Calculations on vanadium monophosphide (space group I4_1md) with r2SCAN+rVV10 yield a total magnetic moment per atom of 0.0 Bohr magnetons per atom.
With r2SCAN, we obtain for HfTa2N4H2 (space group P-3m1) a total magnetic moment per atom of 0.0 Bohr magnetons per atom.
Calculations on antiperovskite La3AlN with SCAN yield a total magnetic moment per atom of 0.0 Bohr magnetons per atom.
Calculations on Ta2Se5 (space group Pmmn) with r2SCAN+rVV10 yield a total magnetic moment per atom of 0.0 Bohr magnetons per atom.
Calculations on SiSe (space group F222) with r2SCAN+rVV10 yield a total magnetic moment per atom of 0.0 Bohr magnetons per atom.
Calculations on CaPtOF2 (space group Pmmm) with r2SCAN (remark: the magnetic order is undecided) yield a total magnetic moment per atom of 0.0 Bohr magnetons per atom.
With r2SCAN, we obtain for Zn3InGaN4 (space group P-43m) a total magnetic moment per atom of 0.0 Bohr magnetons per atom.
Calculations on Cu2AuGe (space group Pmma) with r2SCAN yield a total magnetic moment per atom of 0.0 Bohr magnetons per atom.
Calculations on Lu2RuO5 (space group P6_3/mmc) with r2SCAN yield a total magnetic moment per atom of 0.0 Bohr magnetons per atom.
With r2SCAN+U+rVV10, we obtain for V2OCl4 (space group P42/mmc) a total magnetic moment per atom of 0.0 Bohr magnetons per atom.
With r2SCAN, we obtain for SrZn2MoN4 (space group P4/nmm) a total magnetic moment per atom of 0.0 Bohr magnetons per atom.
Calculations on NbCrC2 (space group R-3m) with PBEsol yield a total magnetic moment per atom of 0.0 Bohr magnetons per atom.
With r2SCAN, we obtain for CaMo (space group P21/m) a total magnetic moment per atom of 0.0 Bohr magnetons per atom.
Calculations on Ti2CuSn (space group P4/nmm) with r2SCAN yield a total magnetic moment per atom of 0.0 Bohr magnetons per atom.
With r2SCAN+rVV10, we obtain for CuSc2TeO6 (space group Cm) a total magnetic moment per atom of 0.0 Bohr magnetons per atom.
With r2SCAN+rVV10, we obtain for Sn2MoO4 (space group Pbcn) a total magnetic moment per atom of 0.0 Bohr magnetons per atom.
Calculations on MoRu3 (space group P-6m2) with r2SCAN yield a total magnetic moment per atom of 0.0 Bohr magnetons per atom.
Calculations on La2NiHfO6 (space group P21/c) with r2SCAN+U+rVV10 yield a total magnetic moment per atom of 0.0 Bohr magnetons per atom.
Calculations on SrCoO2F (space group Pna2_1) with r2SCAN+U yield a total magnetic moment per atom of 0.0 Bohr magnetons per atom.
With PBEsol, we obtain for VPdGe (space group Pnma) a total magnetic moment per atom of 0.0 Bohr magnetons per atom.
With r2SCAN, we obtain for CoRh2Te4 (space group Fd-3m) a total magnetic moment per atom of 0.0 Bohr magnetons per atom.
With r2SCAN, we obtain for K2Cu4Fe2S5 (space group Cmmm) a total magnetic moment per atom of 0.0 Bohr magnetons per atom.
Calculations on YSn2S3Cl (space group Cm) with r2SCAN+rVV10 yield a total magnetic moment per atom of 0.0 Bohr magnetons per atom.
Calculations on CoSnWO6 (space group P-31c) with r2SCAN+U+rVV10 (remark: the magnetic order is undecided) yield a total magnetic moment per atom of 0.3 Bohr magnetons per atom.